Bi₂PbCdMg₄ in R3m / r2SCAN / mass density 6.24 g cm⁻³ / E_coh 2.10 eV per atom / D(E_F) 0.122 per eV per atom
GaIrCe in P4/nmm / r2SCAN / mass density 10.36 g cm⁻³ / signed distance to the hull of all other phases (positive above) 124 meV per atom / E_coh 5.42 eV per atom / D(E_F) 1.03 per eV per atom
HfNiOs2 in P4/mmm / r2SCAN / mass density 17.61 g cm⁻³ / signed distance to the hull of all other phases (positive above) 222 meV per atom / E_coh 7.02 eV per atom / D(E_F) 0.88 per eV per atom
Fe₂BiKO₅ in Cmc2₁ / r2SCAN+rVV10 / mass density 5.60 g cm⁻³ / signed distance to the hull of all other phases (positive above) 35 meV per atom / E_coh 4.71 eV per atom
Ni₂MgO₅ in P1̄ / r2SCAN+U / mass density 4.71 g cm⁻³
beta-MoSi₂ / r2SCAN / mass density 6.33 g cm⁻³ / signed distance to the hull of all other phases (positive above) 30 meV per atom / E_coh 5.43 eV per atom; vs measured: density = 6.32 g/cm³ (β, CrSi2 type)
HgNO₃ in P2₁/c / r2SCAN+rVV10 / mass density 6.07 g cm⁻³ / E_coh 3.20 eV per atom
Ir₆Ti₂B in Fm3̄m / r2SCAN / mass density 16.98 g cm⁻³ / E_coh 7.24 eV per atom / D(E_F) 0.329 per eV per atom